Computed values

* Pd(100) [Fm-3m]/BaS(100) [Fm-3m] contact: r2SCAN+rVV10 with HSE06 band edges (remark: this method failed a lab check: a barrier's change between two metals on one substrate) n-SBH 0.779 eV, p-SBH 2.29 eV